Task: estimate the DFT-PBEsol result for rhombohedral Na₃LuI₆ [No. 146].
Answer: minimum optical phonon frequency ω_min at the Γ point (imaginary modes negative) 33.83 cm⁻¹, mean high-frequency relative permittivity 3.803, directionally averaged long-wavelength refractive index 1.950 and signed birefringence (nε − nω) 0.019

Q: What does DFT-PBEsol give for monoclinic Ag₂Al₂TeSe₃ [No. 5] (remark: doubtful)?
A: The mean high-frequency relative permittivity is 7.887 and the directionally averaged long-wavelength refractive index is 2.808.

Task: estimate the DFT-HSE06 result for AgInSeTe [R3m] (remark: doubtful).
Answer: calculated VBM–CBM gap 0.3 eV

Task: estimate the HISS result for rhombohedral Sr₂CuAl [No. 160].
Answer: cell volume per atom 35 Å^3/atom